1. Zr2CuZn6 [P6/mmm]: PBEsol C33 133.7 GPa, C44 36.20 GPa, isotropic Poisson ratio (VRH) 0.317, vL (polycrystal) 4.689 km/s, isotropic aggregate VS 2.428 km/s, θD from the mean sound velocity 325.1 K
2. Y3Ag2Ga [P4/mmm]: HSE06 C33 107.8 GPa, C44 43.27 GPa, isotropic Poisson ratio (VRH) 0.273, vL (polycrystal) 4.233 km/s, isotropic aggregate VS 2.365 km/s, θD from the mean sound velocity 272.7 K